First-principles data

Within r2SCAN meta-GGA, HfNi2Al5 (I4/mmm, #139) is found to have an atomic volume of 14.2 Å3/atom.

AgZn2GaO4 (Pmn2_1, #31) was studied in r2SCAN meta-GGA, where its atomic volume equals 12.7 Å3/atom.